GFN1-xTB (tight binding) gives SnGe (R-3m) (+2% biaxial strain in the (0001) plane) a volume of 29.3 Å3/atom.
MACE-MPA-0+D3(BJ) (machine-learned potential) predicts that RbNa2SbO4 (I-42m) has a volume of 17.1 Å3/atom.